[HSE06 ΔSCF on r²SCAN+rVV10 geometries] a-InGaZnO4 with OH coverage of 6.9 nm⁻², Ga atom (bonded to 3 C, and to O of the surface) of intact adsorbed GaEt3, adsorbate coverage of 0.86 per nm² (remark: its lab check passed, but had no case like this; one small patch, and a learned potential made the glass; the surface is metastable, as it has a lower form): core-level Ga 2p3/2 binding-energy shift (relative to the substrate's own line) = -1.00 eV